DFT results

Formula; System; Method; Remark; Energy relative to the polar phase [meV per 8-atom cell]; Absolute potential difference between the vacua on its two sides [V]; Height difference h between the uppermost and lowermost atomic planes [Å]
monolayer ZrOF2 in the NbOI2 structure; lowest form kept from a search in a 1×1 cell, on the polar form's lattice, space group Pmma; r2SCAN+rVV10; "not checked against measurements; it has no polar well; only roughly relaxed, and may have returned to the polar or another known form"; -245.00; 0.00; 2.42